First-principles data

bixbyite In2O3 (space group Ia-3), H_{i}-F_{i}, charge +1, spin 1/2, about C1 symmetry, nucleus: In with 6 O at 2.08 to 2.27 Å, 2.27 Å from the atom with the most spin by HSE06 hybrid DFT (remark: the defect's images may have set the spin's place) -> quadrupolar coupling constant CQ of ¹¹⁵In 247 MHz, EFG asymmetry (Vxx − Vyy)/Vzz 0.34, Voronoi spin population of the atom -0.010 electrons, l = 0 projected spin population in the atom's PAW sphere -0.007 electrons, integrated p spin density inside the atomic PAW sphere -0.008 electrons, integrated d spin density inside the atomic PAW sphere 0.002 electrons
InGaZnO4 (space group P2/m), O_{i}-Mg_{Zn}, Ga and Zn ordered in rows, charge +1, spin 1/2, about Cs symmetry, nucleus: In with 6 O at 2.08 to 2.24 Å, 2.23 Å from the atom with the most spin, mean of 2 alike by HSE06 hybrid DFT -> quadrupolar coupling constant CQ of ¹¹⁵In 195 MHz, EFG asymmetry (Vxx − Vyy)/Vzz 0.52, Voronoi spin population of the atom -0.001 electrons, l = 0 projected spin population in the atom's PAW sphere -0.001 electrons, integrated p spin density inside the atomic PAW sphere -0.002 electrons